Task: estimate the PBEsol on HSE06 geometries result for a carbon dopant on an aluminum site in 2H-AlN (charge +2, spin 1/2, about Cs symmetry, nucleus: Al with 4 N at 1.87 to 1.90 Å, 1.9 Å from the atom with the most spin).
Answer: ²⁷Al quadrupolar coupling constant 4.81 MHz and net unpaired spin inside the atomic Voronoi polyhedron 0.003 electrons

Task: estimate the PBEsol on HSE06 geometries result for the vacancy-vacancy pair (V(Al)–V(O)) in theta-Al₂O₃ (charge 0, spin 1/2, on the Al site with 4 O at a mean 1.77 Å and the O site with 3 Al at a mean 1.83 Å, about Cs symmetry, nucleus: Al with 4 O at 1.75 to 1.80 Å, 4.32 Å from the atom with the most spin, mean of 2 alike).
Answer: ²⁷Al quadrupolar coupling constant 5.43 MHz and net unpaired spin inside the atomic Voronoi polyhedron 0.001 electrons